DFT results

r2SCAN+D3(BJ) predicts that TiGeSeTe₃ [Cmc2₁] has a hole eff. mass (directional harmonic avg.) of 0.590 m_e.

GGA-PBEsol predicts that Li₂US₃ [C2/m] has a formation energy per atom of -1.38 eV per atom.

GGA-PBEsol gives IrNiCu₃Al₅ [Cm] a density of states within about 0.2 eV of the Fermi energy of 0.313 states/eV per atom.

GGA-PBEsol predicts that OsRhPtNi [Pmmm] (on the lattice of FeRhPtNi) has a magnetization M of 0.00 μB/atom.

HSE predicts that W5Co [Cmmm] (-0.75% uniaxial strain along [100]) has a magnetization M of 0.42 μB/atom.

GGA-PBEsol predicts that ordered Hf₀.₂₅Zr₀.₂₅Ti₀.₅NiSi [Cm] (+2.4% uniaxial strain along [100]) has a V/N of 14.3 A^3/atom.

GGA-PBEsol predicts that Mg2HgZnTe4 [R3m] (remark: without LO-TO splitting) has a top zone-centre optical mode of 278 1/cm.

HSE06+BSE gives Li₂MgBr₄ [Cmmm] (+1.6% uniaxial strain along [010], other dimensions held) a n at 589 nm including e–h interaction of 2.020.

vdW-DF2 gives KPrS₂ [R-3m] (+1.6% biaxial strain in the (0001) plane) (remark: doubtful: the cells may be in different spin or electronic states, so their differences needn't come from the stated change) a density of states within about 0.2 eV of the Fermi energy of 1.109 states/eV per atom and a mean Fermi speed of 0.668 10⁵ m/s.

sX-LDA gives K₂TeCl₄I₂ [I4/m] a calculated band-gap energy of 2.14 eV.

PET-MAD-S 1.6 (machine-learned potential) predicts that Zr2Ti4GeAs2 [Amm2] (+2% biaxial strain in the (001) plane) has a V/N of 18.1 A^3/atom.

GGA-PBEsol predicts that a sheet of HfSn2Se6 (on the lattice of HfSn2S6) (remark: doubtful: the gap is so narrow that the bands may be crossed or inverted) has a calculated band-gap energy of 0.13 eV.